Computed values

MACE-MPA-0 (machine-learned potential) predicts that tetragonal CeGa6Pd (No. 123) has an energy of formation of -0.49 eV/atom. DFT (PBEsol) gives tetragonal LaLiMo2O8 (No. 82) an energy of formation of -2.49 eV/atom. PBE+U gives monoclinic CoMn2Nb2O8 (No. 15) an energy of formation of -2.47 eV/atom. SCAN gives CuGe3Te4 (Cmmm) (remark: doubtful: it includes the strain energy of another functional's geometry) an energy of formation of 0.00 eV/atom. MACE-MPA-0 (machine-learned potential) gives orthorhombic ordered NaBiTe1.5Se0.5 (No. 44) an energy of formation of -0.55 eV/atom. DFT-LDA predicts that tetragonal Al3Cu2Ni (No. 123) has an energy of formation of -0.37 eV/atom. DFT (PBE) predicts that GeSiCSn (P3m1) (remark: doubtful: it includes the strain energy of another functional's geometry) has an energy of formation of 0.46 eV/atom. DFT (PBEsol) gives hexagonal N2S2SiV2 (No. 187) an energy of formation of -1.00 eV/atom. r2SCAN+rVV10 gives monoclinic MgO6Sn5 (No. 8) (remark: doubtful: it includes the strain energy of another functional's geometry) an energy of formation of -1.66 eV/atom. PBEsol+SOC predicts that NbAlC2 (P3m1) (remark: doubtful: it includes the strain energy of another functional's geometry) has an energy of formation of 0.04 eV/atom. SevenNet-0 (machine-learned potential) gives tetragonal RuSi2 (No. 139) (remark: doubtful: it relaxed to a cell whose proportions differ from the given one's by over 8%) an energy of formation of -0.41 eV/atom. In experiments on RuSi2 (phase not stated), the formation enthalpy is -16 kcal/mol (298 K). rev-vdW-DF2 predicts that dibasic lead sulfate (O6Pb3S) (No. 11) has an energy of formation of -1.48 eV/atom. In experiments on O6Pb3S (P21/m), the formation enthalpy is -1373.1 kJ/mol, or -1.4231 eV/atom (298 K). DFT (r2SCAN) gives tetragonal ordered SrHf0.5Zr0.5O3 (No. 87) an energy of formation of -3.62 eV/atom. PBE+D3 gives trigonal Al3As5PSb3 (No. 156) (remark: doubtful: it includes the strain energy of another functional's geometry) an energy of formation of -0.07 eV/atom. RPBE gives GaLuO3 (Imm2) (remark: doubtful: it includes the strain energy of another functional's geometry) an energy of formation of -2.30 eV/atom. MACE-MPA-0 (machine-learned potential) predicts that cubic AuCr4InS8 (No. 216) has an energy of formation of -0.62 eV/atom.